perovskite YCrO3 | r2SCAN+U | energy given off in reacting with ice: 0.08 eV per molecule
Nd2Ti2O5S2 (I4/mmm) | HSE06 (remark: 4f levels left out) | calculated least direct gap: 2.02 eV
LuInO3 (P63cm) | Boltzmann equation in r2SCAN | share of the lattice thermal conductivity that is tunnelling between modes at 300 K by the Boltzmann equation in r2SCAN: 5.05 % | ratio of the lattice thermal conductivity in r2SCAN at 300 K in the best direction to that in the worst: 1.21 | lattice thermal conductivity in r2SCAN at 300 K in the worst direction: 8.84 W/(m K) | mean width of the phonons, as a share of their frequency, in r2SCAN at 300 K: 2.1 % | mean lattice thermal conductivity at 300 K by the Boltzmann equation in r2SCAN: 9.46 W/(m K)
LiHf3N4 (I4/mmm) | r2SCAN | spin polarisation of the current, negative for the minority spin: 0.00 % | lowest plasma frequency of any direction: 4.13 eV | highest plasma frequency of any direction: 5.39 eV | resistivity times mean free path: 18.0 10⁻¹⁶ Ω m² | resistivity times mean free path, along the best axis: 16.2 10⁻¹⁶ Ω m² | resistivity times mean free path, along the worst axis: 23.4 10⁻¹⁶ Ω m²
Ag2ZnGeTe4 (I-4) | r2SCAN | electron-phonon coupling λ with 0.1 holes per atom in r2SCAN: 0.37 | logarithmic mean energy of the phonons that couple with 0.1 holes per atom in r2SCAN: 7.1 meV | superconducting temperature by anisotropic theory with 0.1 holes per atom in r2SCAN: 0.2 K | superconducting temperature with 0.1 holes per atom in r2SCAN: 0.2 K
Sc3AsTe2 (R-3m) | r2SCAN | formation energy: -1.47 eV per atom
SrZn2N2 (P-3m1) | HSE06 | lattice thermal conductivity along a at 300 K by the Boltzmann equation in HSE06: 9.24 W/(m K) | lattice thermal conductivity along b at 300 K by the Boltzmann equation in HSE06: 9.24 W/(m K) | lattice thermal conductivity along c at 300 K by the Boltzmann equation in HSE06: 9.20 W/(m K) | free path beyond which half of the heat is carried at 300 K by the Boltzmann equation in HSE06: 34.0 nm | mean lattice thermal conductivity with one isotope of each element at 300 K by the Boltzmann equation in HSE06: 9.45 W/(m K) | share of the heat-carrying phonons' scattering that is by four-phonon collisions at 300 K by the Boltzmann equation in HSE06: 6.4 %
Sc5SeS4 (R-3m) | isotropic Eliashberg theory in r2SCAN | superconducting temperature by isotropic Eliashberg theory: 7.9 K
ZnInAsSe (R3m) | strained cells' levels (r2SCAN, without spin-orbit coupling) | holes' deformation potential: 3.0 eV
Be2Sn2AsP3 (C2) | phonons at Γ and the response to a field (r2SCAN+rVV10) | static permittivity, as AMSET was given it: 12.1 | polar phonon's effective energy: 37 meV
TaNi6In (P6_3/mmc) | r2SCAN+rVV10 | net magnetic moment: 0.00 μB per atom
ScInO3 (R-3) | DD-RSH-CAM with spin-orbit coupling | calculated excess of the least direct gap over the band gap by DD-RSH-CAM: 0.21 eV